Q: What does HSE06+D3(BJ) give for TaSe<sub>2</sub> [R-3m] (shear strain of +2.25% between the [1-100] and [11-20] directions)?
A: The mean density of states in a window of roughly ±0.2 eV centred on E<sub>F</sub> is 0.415 states/eV per atom, the avg. Fermi velocity v<sub>F</sub> is 6.495 10⁵ m/s, the strain energy per atom is 2.110 meV atom⁻¹ and the shear stress component is 1.478 GPa.

Q: What does GGA-PBEsol give for CrCuTe4 [P2/m] (+1.5% biaxial strain in the (100) plane)?
A: The mean density of states in a window of roughly ±0.2 eV centred on E<sub>F</sub> is 0.408 states/eV per atom, the spin polarization ratio near the Fermi energy is -30.91 %, the highest spin magnetic moment among all atomic sites is 2.718 μ_B, the strain energy per atom is 2.929 meV atom⁻¹ and the average of the two in-plane principal stresses (tension taken as positive) is 1.239 GPa.

Q: What does r²SCAN give for MgRuCoSi [F-43m] (using the MgRuRhSi cell parameters)?
A: The mean density of states in a window of roughly ±0.2 eV centred on E<sub>F</sub> is 0.422 states/eV per atom, the avg. Fermi velocity v<sub>F</sub> is 5.613 10⁵ m/s, the highest spin magnetic moment among all atomic sites is 0.000 μ_B, the direction-averaged Drude plasma frequency is 5.484 eV and the (ρλ)_avg over directions is 10.88 10⁻¹⁶ Ω m².

Task: estimate the DFT-LDA result for B2 MgLa [Pm-3m].
Answer: mean density of states in a window of roughly ±0.2 eV centred on E<sub>F</sub> 0.972 states/eV per atom and avg. Fermi velocity v<sub>F</sub> 3.962 10⁵ m/s